DFT results

Cs2F5Ni (P4/mmm, no. 123), -3.6% strain along the [001] axis, no transverse cell relaxation by r2SCAN => largest normal-mode wavenumber at the simulation cell's Brillouin-zone center 574.2 1/cm, maximum spin magnetic moment on a single atom 0.824 μB, strain energy Es 7.298 meV atom⁻¹, σ (uniaxial, tension positive) -3.307 GPa
C4Cs3N4Rb (Fmm2, no. 42) by PBEsol (remark: doubtful: the cell may not be fully relaxed) => largest normal-mode wavenumber at the simulation cell's Brillouin-zone center 2087 1/cm
BaO3Sb (P-1, no. 2) by PBEsol => largest normal-mode wavenumber at the simulation cell's Brillouin-zone center 567.5 1/cm
I4InY (C2/m, no. 12) by rVV10 => largest normal-mode wavenumber at the simulation cell's Brillouin-zone center 169.1 1/cm
ClHKNaO (Pm, no. 6) by PBEsol => largest normal-mode wavenumber at the simulation cell's Brillouin-zone center 3647 1/cm, formation energy referenced to the P21/m phases of K2HOCl and Na2HOCl 8.084 meV atom⁻¹
MnHgCl2 (C2/m), +2.4% biaxial strain in the (010) plane, other dimensions held by SevenNet-0 (machine-learned potential) (remark: doubtful: it relaxed to a cell whose proportions differ from the given one's by over 8%) => largest normal-mode wavenumber at the simulation cell's Brillouin-zone center 233.3 1/cm, strain energy Es 2.223 meV atom⁻¹, direction-averaged in-plane stress σip (positive for tension) 0.421 GPa
AlRhF6 (R-3) by r²SCAN+D3(BJ)-ATM => largest normal-mode wavenumber at the simulation cell's Brillouin-zone center 659.6 1/cm, formation energy referenced to the R-3c phases of RhF3 and AlF3 39.22 meV atom⁻¹
Hg3SSe2TeZn (Cm, no. 8) by PET-OMAD-S (machine-learned potential) => largest normal-mode wavenumber at the simulation cell's Brillouin-zone center 268.3 1/cm, formation energy referenced to the R3m phases of Hg3ZnS3Te and Hg3ZnSe3Te 1.707 meV atom⁻¹
FePd2Pt (P4/mmm, no. 123) by SevenNet-l3i5 (machine-learned potential) => largest normal-mode wavenumber at the simulation cell's Brillouin-zone center 236.0 1/cm, formation energy referenced to the Pm-3m phases of FePt3 and FePd3 -4.106 meV atom⁻¹
NaN3 (C2/m) by PBEsol => largest normal-mode wavenumber at the simulation cell's Brillouin-zone center 2178 1/cm
Al2MgS4 (P-42m, no. 111) by PBEsol => largest normal-mode wavenumber at the simulation cell's Brillouin-zone center 485.0 1/cm
IrPb2 (Fm-3m, no. 225) by PET-MAD-S 1.6 (machine-learned potential) => largest normal-mode wavenumber at the simulation cell's Brillouin-zone center 124.0 1/cm